{"formula": "bare W(110)", "case": "surface W atom (bonded to 10 W, and to Al of the adsorbate; level with the adsorbate-free surface's top heavy atom; W-W 2.69 to 3.19 Å, W-adsorbate Al 3.19 Å) beside the adsorbed product of the step AlMe3 → AlMe2* + Me*, coverage 0.88 per nm²", "xc": "r2SCAN ΔSCF on r2SCAN+rVV10 geometries", "remark": "its lab check passed, but had no case like this; the product may have lower forms", "binding energy E_b of the tungsten 4f7/2 level with respect to the Fermi energy after calibration to one experimental line [eV]": 31.24, "ΔBE(W 4f7/2) vs. the substrate peak [eV]": -0.15, "W 4f7/2 BE shift from the substrate line (initial-state part only) [eV]": 0.02, "ΔBE_final(W 4f7/2) vs. substrate peak [eV]": -0.17}